Simulation summary

* GaSe, sheet: mBEEF electron affinity 3.90 eV
* InGaSTe (space group R3m), sheet, 1 layer: TM (remark: doubtful) electron affinity 4.25 eV
* (11-20) Li2HCl surface (space group R-3m), 15.0 Å film: DFT-r2SCAN electron affinity 1.42 eV
* stishovite (SiO2) (space group P42/mnm), (001) surface, 9.4 Å film: DFT-PBEsol electron affinity 4.31 eV; vs experiment: SiO2 (phase not stated): electron affinity = 0.9 eV
* (101) scheelite-type SrWO4 surface, 9.8 Å film: DFT-PBEsol electron affinity 1.24 eV
* (11-20) BaBi2O6 surface (space group P-31m), 5.6 Å film: DFT-HSE06 electron affinity 5.37 eV
* (001) RbAu2PSe4 surface (space group I222), 13.1 Å film: TM electron affinity 3.55 eV
* (100) Hg2SeTe surface (space group P-4m2), 11.2 Å film: DFT-HSE06 electron affinity 4.51 eV